DFT results

AlBNP (Pmm2) was studied in hybrid DFT (HSE06), where its DOS within ~0.2 eV of E<sub>F</sub> equals 0.142 states/eV per atom.
In<sub>5</sub>N<sub>3</sub>As<sub>2</sub> (R3m) was studied in DFT (PBEsol), where its DOS within ~0.2 eV of E<sub>F</sub> equals 0.161 states/eV per atom.